Computed values

PBEsol ΔSCF on r²SCAN+rVV10 geometries run on a-SiO2 (4.1 OH/nm²), surface O atom (bonded to Si, and to Al of the adsorbate; level with the adsorbate-free surface's top heavy atom; one of 2 alike) beside the adsorbed product of the step O-H* + O-AlEt2* → (O)2AlEt* + C2H6 (earlier: AlEt3 monomer binds at O-H and loses Et as C2H6), adsorbed at an areal density of 0.69/nm² (remark: its lab check passed, but had no case like this; one small patch, and a learned potential made the glass; the surface is metastable, as it has a lower form; the product may have lower forms) finished: E_B(O 1s) (adsorbate-free surface E_vac = 0, calibrated to one experimental line) = 537.67 eV, O 1s core-level shift with respect to the substrate line = -0.49 eV